Computed values

Compound & System & Theory & Remark & Bader charge on that O atom [e] \\
\hline
interstitial O in amorphous In-Ga-Zn-O with an In:Ga:Zn atomic ratio of 2:1:3 & charge -1, with O bonded to Zn at 1.93 Å, Ga at 1.99 Å, Zn at 2.04 Å, Zn at 2.48 Å & r²SCAN & a learned potential made the glass; a lower form of another sort isn't counted & -1.07 \\
interstitial O in amorphous In-Ga oxide (In:Ga = 2:1) & charge -1, with O bonded to Ga at 1.86 Å, In at 2.23 Å, In at 2.23 Å & r²SCAN & a learned potential made the glass & -1.12 \\
interstitial O in amorphous InGaZnO4 of low density (5.24 g/cm³) & charge -1, with O bonded to Ga at 2.11 Å, In at 2.12 Å & r²SCAN & a learned potential made the glass; a lower form of another sort isn't counted & -0.81 \\